Within r2SCAN+rVV10, the reaction Mg-O + HCl → Mg-Cl + H-O of one molecule with one Mg-O bond in amorphous MgSiO3 (at one 1.92 Å bond picked as typical, with the attacked Mg bonded to 6 O, and the leaving O to 1 Si and 2 Mg at angles of 127° and 128° to the bond, in the product) (remark: a learned potential made the glass; other bonds change too; the molecule falls apart with no barrier) is found to have a distance from the attacked Mg to the leaving O of 2.87 Å, a distance from the attacked Mg to the molecule's Cl of 2.37 Å, a distance from the molecule's Cl to the transferred H of 3.00 Å and a distance from the leaving O to the transferred H of 0.99 Å.